First-principles data

r2SCAN+rVV10//rev-vdW-DF2 run on elementary step HI_ad → H_ad + I_ad on the Mo(110) surface in the presence of 3.6 coadsorbed PF3 per nm², 1.12 nm² cell (remark: the same calculation in rev-vdW-DF2 missed its lab check on clean surfaces' barriers; the saddle is mainly another motion than the bond's breaking) finished: activation energy from the adsorbed reactant = 0.13 eV, activation energy of the reverse reaction from the separately adsorbed products = 2.68 eV